DFT-HSE06 run on 2H-WSe2 in P63/mmc, Fe on W's site finished: Fe–Se nearest-neighbour bond length for charge 0 = 2.44 angstrom, off-center displacement of Fe (charge state 0) = 0.10 angstrom, Fe–Se nearest-neighbour bond length for charge -1 = 2.51 angstrom, off-center displacement of Fe (charge state -1) = 0.07 angstrom, Fe–Se nearest-neighbour bond length for charge -2 = 2.51 angstrom, off-center displacement of Fe (charge state -2) = 0.05 angstrom